{"compound": "monoclinic Ru2GaB", "space_group": "No. 11", "method": "HSE06", "density of states within about 0.4 eV of the Fermi level [states/eV per atom]": 0.260}
{"compound": "monoclinic Pd5AuAl6", "space_group": "No. 10", "system": "palladium-site indium (site 2 of 3), substitution level 1/20", "method": "r2SCAN", "density of states within about 0.4 eV of the Fermi level [states/eV per atom]": 0.240}
{"compound": "monoclinic Sn6S5", "space_group": "No. 12", "method": "PBEsol", "density of states within about 0.4 eV of the Fermi level [states/eV per atom]": 0.299}
{"compound": "tetragonal Mg2Pt9Sn", "space_group": "No. 123", "system": "neutral platinum monovacancy (site 3 of 4), 24-atom simulation cell", "method": "HSE06", "density of states within about 0.4 eV of the Fermi level [states/eV per atom]": 0.542}
{"compound": "pyrite-type RuO2", "system": "ruthenium-site platinum, substitution level 1/8", "method": "AM05", "density of states within about 0.4 eV of the Fermi level [states/eV per atom]": 0.510}
{"compound": "rhombohedral Sc4C2Bi", "space_group": "No. 166", "method": "r2SCAN", "density of states within about 0.4 eV of the Fermi level [states/eV per atom]": 0.549}
{"compound": "triclinic NbW2MoS8", "space_group": "No. 1", "system": "tungsten-site tantalum (site 1 of 2), substitution level 1/6", "method": "HSE06+D3(BJ)", "density of states within about 0.4 eV of the Fermi level [states/eV per atom]": 0.247}
{"compound": "NiAs-type PtSn", "system": "tin-site zirconium, substitution level 1/16", "method": "r2SCAN", "density of states within about 0.4 eV of the Fermi level [states/eV per atom]": 0.343}
{"compound": "La2AgCu3", "space_group": "Fmmm", "system": "Au substituting for Ag, 1 in 6", "method": "AM05", "density of states within about 0.4 eV of the Fermi level [states/eV per atom]": 0.678}
{"compound": "tetragonal FeCu4S4", "space_group": "No. 121", "system": "iron-site manganese, substitution level 1/4", "method": "PBEsol", "density of states within about 0.4 eV of the Fermi level [states/eV per atom]": 0.396, "spin polarisation near the Fermi level [%]": 51.70, "net spin moment of the cell [μB]": 15, "largest spin moment on one atom [μB]": 2.932}
{"compound": "monoclinic Sc2CuGa2", "space_group": "No. 12", "system": "neutral copper-on-scandium antisite (10-fold site), 30-atom simulation cell", "method": "LDA", "density of states within about 0.4 eV of the Fermi level [states/eV per atom]": 0.644}
{"compound": "CdI2-type HfTe2", "system": "hafnium-site potassium, substitution level 1/9", "method": "PBEsol", "density of states within about 0.4 eV of the Fermi level [states/eV per atom]": 0.366}